Computed values

When ring cleavage of surface-bound cyclo[C(CH2CH3)(O)CCCHCH] to give the open-chain species CH3CH2C(C)(O)CHCHC* on Rh(211) is calculated with harmonic transition-state theory on RPBE//rev-vdW-DF2, the log10(k1/s⁻¹), forward step, T = 200 °C is 7.1, the log10(k1/s⁻¹), forward step, T = 300 °C is 8.2, the log10(k1/s⁻¹), forward step, T = 400 °C is 8.9 and the log10(k_−1/s⁻¹), reverse step, T = 300 °C is 3.0.

When the CH2 + O → CH + OH reaction with all species adsorbed on Mo(111) is calculated with harmonic transition-state theory on RPBE//rev-vdW-DF2, the log10 k_fwd (s⁻¹ per site, unit coverages) at 200 °C is 6.5, the log10 k_fwd (s⁻¹ per site, unit coverages) at 300 °C is 7.5, the log10 k_fwd (s⁻¹ per site, unit coverages) at 400 °C is 8.3 and the 300 °C reverse rate constant per site at unit coverages, log10(k/s⁻¹) is 7.9.

When Ru(CO)_ads → Ru_ads + CO_ads on ruthenium (10-11) is calculated with harmonic transition-state theory on r2SCAN+rVV10//rev-vdW-DF2 (remark: the same calculation in rev-vdW-DF2 missed its lab check on barriers), the log10(k1/s⁻¹), forward step, T = 200 °C is 10.5, the log10(k1/s⁻¹), forward step, T = 300 °C is 10.9, the log10(k1/s⁻¹), forward step, T = 400 °C is 11.2 and the 300 °C reverse rate constant per site at unit coverages, log10(k/s⁻¹) is 10.6.

When the reaction CO* → C* + O* on Si-terminated tetragonal MoSi2(112) is calculated with harmonic transition-state theory on optB88-vdW//rev-vdW-DF2 (remark: the same calculation in rev-vdW-DF2 missed its lab check on barriers; the surface itself rearranges), the log10(k1/s⁻¹), forward step, T = 200 °C is 4.6, the log10(k1/s⁻¹), forward step, T = 300 °C is 5.9, the log10(k1/s⁻¹), forward step, T = 400 °C is 6.8, the 300 °C reverse rate constant per site at unit coverages, log10(k/s⁻¹) is 0.7 and the log10 of the fraction of gas-phase collisions with the surface that lead to reaction at 300 °C is -4.1.